Calculated properties

crystal & space group & case & theory & result \\
\hline
(010) CsSnF2Br surface & Cm, no. 8 & thickness t = 3.6 Å & r2SCAN meta-GGA & computed Eg (direct) 3.579 eV \\
YLu3Sc4In4O2 & Amm2 & - & SevenNet-0 (machine-learned potential) & atomic volume 22.5 Å³/atom \\